Calculated properties

Calculations on the transition state of the gas-phase silylation Co(EtCp)2 + SiH4 → Co(EtCp)(SiH3) + EtCpH (quartet path; EtCpH: 1-ethylcyclopentadiene) with ωB97X-D3(BJ) yield a length of the breaking Co–C bond of 2.30 Å, a Co-C Mayer bond order (breaking bond) of 0.92, a length of the breaking H–Si bond of 1.91 Å, a H-Si Mayer bond order (breaking bond) of 0.33, a length of the forming Co–Si bond of 2.48 Å and a Mayer's bond order for the nascent cobalt-silicon bond of 0.62.